DFT results

According to r2SCAN meta-GGA, K2PdPtO4 (Amm2) has an energy offset ΔE to the next same-spin valence band of 0.06 eV.